DFT results

Crystal & Symmetry & Case & Theory & Hole effective mass (harmonic mean over directions) [m0] \\
\hline
Mg2ZnHgSSe3 & Pm & at 2 GPa & LMBJ & 0.492 \\
ScLuO3 & R-3c & on the lattice of YLuO3 & SCAN & 0.830 \\